At the rVV10 level, Si2SSe3 (space group Cm) shows a volume per atom of 27.3 Å^3/atom.
According to HSE06 hybrid DFT, HgScAu2Si2 (space group Amm2, No. 38) has a volume per atom of 18.3 Å^3/atom.